First-principles data

## F3 Ni1 (C2/m)
r²SCAN+U+rVV10 results
pressure coefficient of the band gap dE_g/dP: -14.8 meV/GPa
calculated band gap volume deformation potential: 0.46 eV
calculated slope of the minimum direct gap vs. ln(V/V0): 0.69 eV
d ln M/d ln V: 0.15
incompressibility K: 30.8 GPa